r2SCAN with HSE06 band edges gives the Sr_Ag defect in Ag1 Al3 As2 Se2 (space group P-4m2, no. 115) a transition level ε(+/0) measured from the VBM of 2.03 eV and a donor ionization energy (+/0) of 0.03 eV.
r²SCAN gives the Co7 Y2 (01-12) surface (space group R-3m, no. 166) (Y termination above 2 Co) a work function φ of 3.38 eV.
r²SCAN gives the (10-11) surface of calcite CaCO3 (space group R-3c) (ending in half a plane of CaO2 over CO, from the bulk band edges) an electron affinity (EA) of 0.61 eV.
r²SCAN gives a H_i-Hf_Al pair in AlN (aluminium nitride) a binding energy Eb ((Hf_Al-H_i)^{••} from Hf_Al^{•} + H_i^{•}, > 0 is attractive) of -0.40 eV, a binding energy Eb ((Hf_Al-H_i)^{×} from Hf_Al^{•} + H_i′, > 0 is attractive) of 1.30 eV and a binding energy Eb ((Hf_Al-H_i)′ from Hf_Al^{×} + H_i′, > 0 is attractive) of 0.79 eV.
r²SCAN predicts that Mg on Hf's site next to Ta on Hf's site in HfO2 (space group Pca21) (remark: the host may rearrange around Mg_Hf–Ta_Hf(+1)) has a metastable transition level ε(+/0) measured from the VBM of 0.43 eV.
HSE06 gives the Cu1 Ga1 S1 Te1 (110) surface (space group Cc, no. 9) (Te termination above Ga, from the bulk band edges) an electron affinity (EA) of 3.74 eV.
r2SCAN+rVV10 predicts that a random solid solution of PbxMn1−xSe (x = 0.5) (space group Fm-3m, no. 225) has a site-averaged size of the atomic-sphere spin moment on manganese of 4.38 μB.
r2SCAN with HSE06 band edges gives the Vac_H defect in Cu1 H3 Na2 (space group Cmce, no. 64) (8f site at (0, 0.16, 0.95)) (remark: further charges may be stable) a no. of unpaired electrons for defect charge +1 of 0.00, a no. of unpaired electrons for defect charge 0 of 1 and a no. of unpaired electrons for defect charge -1 of 0.00.
r²SCAN gives the Ag1 B3 O5 (010) surface (space group Pna21, no. 33) (BO termination above O, from the bulk band edges) an ionization energy of 6.66 eV.
r²SCAN predicts that the Fe3 Ni2 (011) surface (space group Immm, no. 71) (Ni termination above Fe) has a surface formation energy of 2.58 J/m^2.
r2SCAN with HSE06 band edges predicts that the Mn_Ga defect in Ga1 N3 Sr3 (space group P63/m, no. 176) (under the most favorable growth conditions for the defect) (remark: further charges may be stable; Its formation energy is below zero at every Fermi level, so either the crystal takes up this defect in bulk, or a competing phase that would limit it isn't listed) has a ΔEf(q = +2) with the Fermi energy at the VBM of -2.54 eV and a ΔEf(q = +1) with the Fermi energy at the VBM of -1.70 eV.
r2SCAN+rVV10 predicts that the Ba2 Sb1 Se5 Sn1 (001) surface (space group Cmc21, no. 36) (Se termination above Sn) has a work function φ of 4.79 eV.
r2SCAN+rVV10 predicts that the Vac_Se^{×} defect in BaSe2 (barium diselenide) (space group C2/c, no. 15) (Se-rich limit) has a defect formation energy without geometry optimisation of 1.36 eV and a change in total magnetic moment of 0.0 μB.
r2SCAN+rVV10 with HSE06 band edges gives the Vac_H defect in C12H12Br2CdN2O2 (space group P-1, no. 2) (2i site at (0.39, 0.61, 0.15), in equilibrium with the host's decomposition products) a defect formation enthalpy with the Fermi energy at midgap of 0.99 eV.
r2SCAN+rVV10 gives the (131) surface of La6As5Te (space group C2/m) (ending in La6As5Te over La) a scalar surface stress ½ Tr f (positive if tensile) of 1.1 N/m.
r²SCAN predicts that the H1 Li4 Si2 (001) surface (space group Cmmm, no. 65) (Li3H termination above LiSi2) has a work function φ of 3.27 eV.
HSE06 gives the luzonite Ga3AlAs4 (110) surface (space group P-43m, no. 215) (GaAlAs2 termination above Ga2As2, from the bulk band edges) an ionization energy of 5.41 eV.
r²SCAN predicts that the B2 Ir5 Mg2 Ni1 (310) surface (space group P4/mbm, no. 127) (B termination above half a layer of Ir and 2 Ir and, on the other side, half a layer of Ir termination above Ir and Mg) has an avg. surface energy γs of 2.35 J/m^2 and an average isotropic surface stress (positive = tensile) of 1.8 N/m.
r2SCAN with HSE06 band edges gives the Sr_Cs defect in CsOH (caesium hydroxide) (space group Pnma, no. 62) (under the most favorable growth conditions for the defect) a ΔEf(q = +1) with the Fermi energy at the VBM of -2.45 eV.
r2SCAN+rVV10 with HSE06 band edges gives Si on Ga's site in AgZnGaTe3 (space group Cm) (in the growth that favours it most) a ΔEf(q = +1) with the Fermi energy at the VBM of 0.34 eV, a ΔEf(q = 0) with the Fermi energy at the VBM of 1.19 eV and a ΔEf(q = -1) with the Fermi energy at the VBM of 2.36 eV.
r²SCAN gives a random alloy of InV0.25P0.75O4 (space group Cmcm) a formation energy from the elements of -2.25 eV per atom.
r²SCAN predicts that the Cu1 F6 Nb1 (100) surface (space group Fm-3m, no. 225) (F termination above CuNbF4) has a surface formation energy of 0.12 J/m^2.
HSE06 predicts that the H_i defect in Cu2 Te3 Zr1 (space group C2/m, no. 12) has an acceptor ionization energy (0/−) of 0.02 eV and a transition level ε(0/−) measured down from the CBM of 0.28 eV.
r²SCAN gives a self-trapped electron polaron in BaAl(BO3)F2 (barium aluminum borate difluoride) (space group P-62c, no. 190) a polaron binding energy of 1.10 eV, a level depth from the CBM (E_CBM − E) of 3.80 eV, an energy cost of the lattice distortion of 2.70 eV and a hopping activation energy Ea of 1.05 eV.